Calculations on a neutral Pt-on-Nb antisite in Nb2Pt9Au [P4/mmm] (24-atom cell, from the pure elements) with r²SCAN yield a formation energy of 3.4 eV. With HISS, we obtain for the (010) surface plane of Ni3Cu [C2/m, no. 12] (6.2 Å film) a calculated band gap of 0.0 eV. With PBEsol, we obtain for a slab model of the (101) surface of Y3Rh2Sn (about 10 Å thick (on the ordered crystal's own axes), with Pt for the outermost Rh) a mean distance to the nearest neighbour of 2.866 Å, a height between the outermost atoms of 8.353 Å and a distance from a replaced site to the nearest atom of the rest of the film of 2.767 Å. With OFR2, we obtain for ordered TiNi6Al0.5Ga0.5 [I4/mmm, no. 139] (remark: doubtful: it includes the strain energy of another functional's geometry) an energy of mixing from TiNi6Ga and TiNi6Al in the P4/mmm structure of 0.484 meV/atom.